## RbBC4N4 (rubidium tetracyanoborate) (I41/a, no. 88), neutral C antisite on the B site, 40-atom simulation cell
DFT (r2SCAN) results
net spin magnetisation per cell: 1 μ_B
highest spin magnetic moment among all atomic sites: 0.046 μ_B

## Cs2AgFeCl6 (cesium silver iron chloride) (Fm-3m, no. 225), neutral native Ag interstitial, 40-atom simulation cell
DFT (r2SCAN) results
remark: not the ground state
net spin magnetisation per cell: 19 μ_B
highest spin magnetic moment among all atomic sites: 3.983 μ_B

## Rb2Mn3Se4 (Ibam), neutral Mn-on-Rb antisite, 36-atom cell
TM results
remark: not the ground state; doubtful: the moment doesn't fit the electron count, so bands are partly filled on this k-mesh
net spin magnetisation per cell: 4.181 μ_B
highest spin magnetic moment among all atomic sites: 4.233 μ_B

## K4Ta3BiO12 (Im-3m, no. 229), neutral missing Ta atom, 40-atom simulation cell
HISS results
net spin magnetisation per cell: 5 μ_B

## Sr2HFCl2 (P-4m2, no. 115), neutral missing Sr atom, 24-atom simulation cell
TASK results
net spin magnetisation per cell: 2 μ_B

## MgCd5Te6 (P-4m2, no. 115), substitutional As on the Te site (site 1 of 3), substituted fraction x = 1/12
DFT (r2SCAN) results
remark: doubtful
net spin magnetisation per cell: 0.408 μ_B
highest spin magnetic moment among all atomic sites: 0.133 μ_B

## CaIn2Te4 (Cccm, no. 66), substitutional Bi on the Te site (site 2 of 2), substituted fraction x = 1/16
DFT (r2SCAN) results
net spin magnetisation per cell: 1 μ_B
highest spin magnetic moment among all atomic sites: 0.353 μ_B

## Mg2Zn5Te7 (Imm2, no. 44), neutral missing Zn atom (site 2 of 3), 28-atom simulation cell
DFT (LDA) results
remark: doubtful
net spin magnetisation per cell: 0.467 μ_B
highest spin magnetic moment among all atomic sites: 0.164 μ_B

## α-PbO2-type stannic oxide (Pbcn, no. 60), substitutional Ag on the Sn site, substituted fraction x = 1/8
DFT-PBEsol results
remark: doubtful: the cell isn't fully relaxed
net spin magnetisation per cell: 1 μ_B
highest spin magnetic moment among all atomic sites: 0.323 μ_B

## SrCaS2O8 (P-3m1, no. 164), substitutional F on the O site (1-fold site), substituted fraction x = 1/24
DFT-PBEsol results
net spin magnetisation per cell: 1 μ_B
highest spin magnetic moment among all atomic sites: 0.256 μ_B

## ZnGa2O4 (zinc gallate) (I41/amd, no. 141), substitutional Ag on the Ga site, substituted fraction x = 1/8
vdW-DF2 results
remark: doubtful: the moment doesn't fit the electron count, so bands are partly filled on this k-mesh
net spin magnetisation per cell: 1.874 μ_B
highest spin magnetic moment among all atomic sites: 0.662 μ_B

## rutile nickel(II) fluoride (P42/mnm, no. 136), substitutional Cl on the F site, substituted fraction x = 1/16
DFT-PBEsol results
net spin magnetisation per cell: 0.000 μ_B
highest spin magnetic moment among all atomic sites: 1.604 μ_B

## ZnSnGe2O7 (C2, no. 5), neutral Zn antisite on the Ge site, 33-atom simulation cell
r2SCAN+D3(BJ) results
net spin magnetisation per cell: 2 μ_B
highest spin magnetic moment among all atomic sites: 0.738 μ_B

## In4Al3As4Sb3 (Cm), neutral Al-on-As antisite (site 2 of 4), 42-atom cell
r2SCAN+D3(BJ) results
remark: doubtful: the moment doesn't fit the electron count, so bands are partly filled on this k-mesh
net spin magnetisation per cell: 1.111 μ_B
highest spin magnetic moment among all atomic sites: 0.134 μ_B

## In3Ga2AlP6 (Pm), neutral P vacancy (site 1 of 6), 24-atom cell
DFT-PBEsol results
remark: doubtful: the moment doesn't fit the electron count, so bands are partly filled on this k-mesh
net spin magnetisation per cell: 0.556 μ_B
highest spin magnetic moment among all atomic sites: 0.063 μ_B

## Y2ZnMnO6 (C2/m), neutral Zn vacancy, 40-atom cell
MS-PBEl results
net spin magnetisation per cell: 10 μ_B
highest spin magnetic moment among all atomic sites: 2.620 μ_B